Computed values

La on Hf's site near the interface of monoclinic HfO2(001) on amorphous SiO2 (0.9 Å into the monoclinic HfO2 from interface 2, at a site bonded to 7 O) was studied in HSE06 (remark: one site in one model; a metastable level; this method missed its lab check), where its transition level above valence band of monoclinic HfO2 (0/-1) equals 1.46 eV, its transition level below conduction band of monoclinic HfO2 (0/-1) equals 4.22 eV, its transition level above valence band of amorphous SiO2 (0/-1) equals 2.07 eV and its transition level below conduction band of amorphous SiO2 (0/-1) equals 5.40 eV.